CsYb2I5 in Cmcm by hybrid DFT (HSE06) → energy of formation -1.75 eV/atom
CsBa5Ta4Nb2O18 in Pmmm by DFT (r2SCAN) → energy of formation -3.08 eV/atom
Y4GaSe3 in I4/mmm by DFT (r2SCAN) → energy of formation -1.77 eV/atom
Ga3Rh5O12 in R3 by DFT (r2SCAN) → energy of formation -1.31 eV/atom
ZrCoIn in P-62m by DFT (r2SCAN) → energy of formation -0.30 eV/atom
LiCoCu2 in P-6m2 by DFT (r2SCAN) → energy of formation 0.10 eV/atom
SrHf2N3 in Immm by DFT (r2SCAN) → energy of formation -1.57 eV/atom
Sr3NbO5 in P4/mmm by r²SCAN+rVV10 → energy of formation -3.05 eV/atom
Ti3MoC4 in I4/mmm by DFT (r2SCAN) → energy of formation -0.77 eV/atom
zirconium tungstate (ZrW2O8) in C2/m by DFT (r2SCAN) → energy of formation -2.66 eV/atom
Pd4Si in Cmmm by DFT (r2SCAN) → energy of formation -0.47 eV/atom
Ti4Be2C5 in R-3m by DFT (r2SCAN) → energy of formation -0.62 eV/atom